DFT results

Calculations on AlN(0001) with 0.75 ML F (relative to top-layer Al) and 4.0 HF nm⁻² adsorbed (cell area 1.00 nm²) with r²SCAN+rVV10 (remark: a rebuilt layer, which a real surface needn't reach; from a provisional projection; the polar slab has an unscreened field) yield a mean ICOHP of the intact back bonds to Al before the modification (surface N bonded to 1 H of the added atoms) of -5.55 eV and a mean ICOHP of the intact back bonds to Al after the modification (surface N bonded to 1 H of the added atoms) of -5.56 eV.